Simulation summary

Formula & System & Method & Remark & Reactive adsorption energy from the gas (negative if exothermic) [eV] \\
\hline
O$_{3}$ on the bare Ge(111) (2×2) adatom–rest-atom surface & coverage 0.60 per nm², reacted: split into O2 (on Ge) and O (on Ge), 1 O-O bond opened & HSE06-D3//r2SCAN+rVV10 & the same calculation in r2SCAN+rVV10 missed its lab check; other products may be lower & -6.50 \\